Calculated properties

At the r2SCAN+SOC level, a neutral Pt-on-Al antisite (5-fold site) in SrPtAl6 (space group P4/mmm) (32-atom cell) shows an average DOS within approximately ±0.4 eV of the Fermi level of 0.307 states/eV per atom.

According to DFT-PBEsol, Pt substituting for Cu in TiCu2Ga (space group Fm-3m) (1 out of 16) has an average DOS within approximately ±0.4 eV of the Fermi level of 0.416 states/eV per atom.

At the r2SCAN+D3(BJ) level, a neutral Pd vacancy (site 5 of 5) in MgSc3Pd12 (space group P4/mmm) (32-atom supercell) shows an average DOS within approximately ±0.4 eV of the Fermi level of 0.645 states/eV per atom.

At the r2SCAN+rVV10 level, Y2Ni3TlGe4 (space group P-4m2) shows an average DOS within approximately ±0.4 eV of the Fermi level of 0.357 states/eV per atom.

According to DFT-HSE06, VPt12Zn3 (space group P4/mmm) has an average DOS within approximately ±0.4 eV of the Fermi level of 0.498 states/eV per atom.

At the DFT-HSE06 level, I substituting for Te in Sc6RuTe2 (space group P31m) (1 out of 6) shows an average DOS within approximately ±0.4 eV of the Fermi level of 0.650 states/eV per atom.

According to AM05, a neutral Zr vacancy in Hf3ZrN4 (space group P-6m2) (32-atom cell) has an average DOS within approximately ±0.4 eV of the Fermi level of 0.248 states/eV per atom.

At the r2SCAN+SOC level, Hg substituting for Ag in Mg4PdAg2 (space group R-3m) (1 out of 8) shows an average DOS within approximately ±0.4 eV of the Fermi level of 0.302 states/eV per atom.

At the DFT-PBEsol level, Na substituting for Sr in SrAuIn2Ge (space group I4mm) (1 in 5) shows an average DOS within approximately ±0.4 eV of the Fermi level of 0.288 states/eV per atom.

According to HSEsol, a neutral Mo interstitial in Mo3Se3I (space group R-3) (28-atom cell) (remark: doubtful: the average over energy may be far from the value at the Fermi level itself, and can even change the other way) has an average DOS within approximately ±0.4 eV of the Fermi level of 0.157 states/eV per atom.

According to DFT-HSE06, Fe substituting for Ru (next to 6 Sc and 2 Sn) in Sc2Ru3Sn (space group P-3m1) (1 out of 18) has an average DOS within approximately ±0.4 eV of the Fermi level of 0.396 states/eV per atom, a spin polarization near the Fermi level of -1.89 %, a total spin magnetic moment of the cell of 2.471 μ_B and a maximum atom-resolved spin moment of 3.167 μ_B.

According to DFT-PBEsol, YPo (space group Fm-3m) has an average DOS within approximately ±0.4 eV of the Fermi level of 0.673 states/eV per atom.

At the rev-vdW-DF2 level, P substituting for S in ZrVS2Se2 (space group P-3m1) (1 in 8) shows an average DOS within approximately ±0.4 eV of the Fermi level of 0.469 states/eV per atom, a spin polarization near the Fermi level of 43.45 %, a total spin magnetic moment of the cell of 3.853 μ_B and a maximum atom-resolved spin moment of 1.099 μ_B.

At the r2SCAN+SOC level, Pb substituting for Ti (11-fold site) in Ti2Sn (space group P6_3/mmc) (1 out of 24) shows an average DOS within approximately ±0.4 eV of the Fermi level of 0.847 states/eV per atom.

According to DFT (LDA), neutral Ca on the In site in CaIn3 (space group P6_3/mmc) (24-atom supercell) has an average DOS within approximately ±0.4 eV of the Fermi level of 0.534 states/eV per atom.

At the SCAN level, Sc4SnN2S (space group P-6m2) shows an average DOS within approximately ±0.4 eV of the Fermi level of 0.336 states/eV per atom.

At the DFT-r2SCAN level, Fe8NiGa3 (space group P-1) (middle pair) shows an average DOS within approximately ±0.4 eV of the Fermi level of 0.572 states/eV per atom, a spin polarization near the Fermi level of -41.25 %, a total spin magnetic moment of the cell of 41.81 μ_B and a maximum atom-resolved spin moment of 2.806 μ_B.

At the HSEsol level, Re substituting for Mn in ZrMnIr (space group C2/m) (1 out of 12) shows an average DOS within approximately ±0.4 eV of the Fermi level of 0.598 states/eV per atom, a spin polarization near the Fermi level of -1.06 %, a total spin magnetic moment of the cell of 2.79 μ_B and a maximum atom-resolved spin moment of 3.662 μ_B.

According to DFT-PBEsol, Fe substituting for Al (site 1 of 2) in Ti2Ru5Al3 (space group P-1) (1 in 9) has an average DOS within approximately ±0.4 eV of the Fermi level of 0.596 states/eV per atom, a spin polarization near the Fermi level of 0.82 %, a total spin magnetic moment of the cell of 2.799 μ_B and a maximum atom-resolved spin moment of 2.502 μ_B.

At the DFT-HSE06 level, In substituting for Ta (7-fold site) in Ta3B4 (space group Immm) (1 out of 15) shows an average DOS within approximately ±0.4 eV of the Fermi level of 0.208 states/eV per atom.

According to MS-PBEl, Se substituting for O (next to 2 Mg and 2 V) in MgV2O4 (space group Imma) (1 out of 16) has an average DOS within approximately ±0.4 eV of the Fermi level of 0.145 states/eV per atom, a spin polarization near the Fermi level of 99.99 %, a total spin magnetic moment of the cell of 16 μ_B and a maximum atom-resolved spin moment of 1.980 μ_B.

According to DFT-PBEsol, Hf substituting for Ni in Ni2B (space group I4/mcm) (1 in 16) has an average DOS within approximately ±0.4 eV of the Fermi level of 0.526 states/eV per atom.

At the DFT-HSE06 level, neutral interstitial N in CaCu4In (space group F-43m) (24-atom supercell) shows an average DOS within approximately ±0.4 eV of the Fermi level of 0.301 states/eV per atom.

At the DFT-HSE06 level, the neutral Zn self-interstitial in Mg3Y3AgCuZn (space group P-6) (27-atom supercell) (remark: doubtful: a label or description may not fit the structure that was computed) shows an average DOS within approximately ±0.4 eV of the Fermi level of 0.579 states/eV per atom.

At the rev-vdW-DF2 level, neutral interstitial B in Mg2RuPt9 (space group P4/mmm) (24-atom supercell) shows an average DOS within approximately ±0.4 eV of the Fermi level of 0.878 states/eV per atom.

According to SG4, Mg2NbIn (space group P4/mmm) has an average DOS within approximately ±0.4 eV of the Fermi level of 0.416 states/eV per atom.

At the r2SCAN+SOC level, Ca substituting for La (next to 12 La) in La7Zr (space group Fm-3m) (1 out of 28) shows an average DOS within approximately ±0.4 eV of the Fermi level of 1.461 states/eV per atom.

At the r2SCAN+SOC level, A15 V3Pd shows an average DOS within approximately ±0.4 eV of the Fermi level of 1.258 states/eV per atom.

At the DFT-r2SCAN level, Ga substituting for Zn (site 1 of 3) in Hf6CuZn5 (space group C2/m) (1 out of 10) shows an average DOS within approximately ±0.4 eV of the Fermi level of 0.530 states/eV per atom.

According to r2SCAN+D3(BJ), Te substituting for vanadium in 1T-vanadium(IV) sulfide (11.1% Te substitution) has an average DOS within approximately ±0.4 eV of the Fermi level of 0.390 states/eV per atom, a spin polarization near the Fermi level of 66.07 %, a total spin magnetic moment of the cell of 8.464 μ_B and a maximum atom-resolved spin moment of 1.227 μ_B.

According to r2SCAN-L, Sc2IrCrO8 (space group Cmmm) has an average DOS within approximately ±0.4 eV of the Fermi level of 0.351 states/eV per atom, a spin polarization near the Fermi level of 48.18 % and a maximum atom-resolved spin moment of 1.517 μ_B.

According to DFT-PBEsol, Pb substituting for Sn in Y10In3Sn3 (space group P-62m) (1 out of 6) has an average DOS within approximately ±0.4 eV of the Fermi level of 0.939 states/eV per atom.